Within r²SCAN+rVV10, monoclinic TaS3 [P21/m] is found to have an absorption of a small sphere in water (400 to 700 nm) of 5.3 μm²/μm³ and an absorption of a small sphere in water (700 to 1350 nm) of 3.9 μm²/μm³. Within r²SCAN, Ag6Ga8In [R-3, #148] is found to have an absorption of a small sphere in water (400 to 700 nm) of 8.0 μm²/μm³ and an absorption of a small sphere in water (700 to 1350 nm) of 2.0 μm²/μm³.